First-principles data

Formula & Space group & System & Theory & Remark & Engineering shear strain γ at the ideal shear strength [%] \\
\hline
cubic AlNi$_3$ & #221 & L12, (111)[$\bar{1}$$\bar{1}$2] shear, remaining stress components relaxed to zero & DFT-PBEsol & not checked against measurements; in PBEsol an instability sets in before the peak & 28 \\
cubic Au & #225 & sheared along [1$\bar{1}$0] on (111), cell otherwise free to relax & DFT-PBEsol & not checked against measurements; so low a stress is rough, and there may be a later peak & 8.8 \\
rhombohedral Sb$_2$Te$_3$ & #166 & tetradymite structure, (0001)[2$\bar{1}$$\bar{1}$0] shear, other stresses relaxed & r2SCAN+rVV10 & not checked against measurements & 5.2 \\
hexagonal Co & #194 & sheared along [11$\bar{2}$$\bar{3}$] on (11$\bar{2}$2), cell otherwise free to relax & DFT (r2SCAN) & not checked against measurements; the functionals may not fail in the same way; this functional wrongly puts hcp cobalt above fcc, which may make its peak early; the crystal gives way abruptly & 4.4 \\
cubic HfC & #225 & sheared along [11$\bar{2}$] on (111), cell otherwise free to relax & DFT (r2SCAN) & not checked against measurements; in r2SCAN an instability sets in before the peak & 42 \\
hexagonal CdS & #186 & WZ, (0001)[2$\bar{1}$$\bar{1}$0] shear loading, other σ$_{ij}$ = 0 & DFT (r2SCAN) & not checked against measurements & 28 \\
cubic Ru & #225 & sheared along [100] on (001), cell otherwise free to relax & RPBE & not checked against measurements; in r2SCAN an instability sets in before the peak & 21 \\
tetragonal In & #139 & bct structure, shear on the (011) plane in the [100] direction, remaining stresses relaxed to zero & RPBE & not checked against measurements; in r2SCAN the structure is unstable, or nearly so, even before it's strained; so low a stress is rough, and there may be a later peak; the functionals may not fail in the same way; earlier instabilities weren't tested & 20 \\